First-principles data

monoclinic ZnMgK<sub>2</sub>STe<sub>2</sub> (space group Cm, no. 8); PBEsol; average electron effective mass: 0.22 m0
BiAlO2S (space group P4mm); LDA; harmonic average of the effective mass of holes over crystal directions: 0.576 m0; Hill-averaged shear modulus G<sub>H</sub>: 56.54 GPa; modulus of elasticity (Hill average): 146.5 GPa; elastic modulus C<sub>11</sub>: 222.1 GPa; elastic modulus C<sub>12</sub>: 129.9 GPa
MgZnO2 (space group Pmn21); r²SCAN+D4; average volume per atom: 12 Å3/atom
orthorhombic Al<sub>3</sub>P<sub>2</sub>As (space group Imm2, no. 44); PET-MAD-S 1.6+D3(BJ) (machine-learned potential); lowest zone-center optical phonon frequency (negative if imaginary): 115.2 cm^-1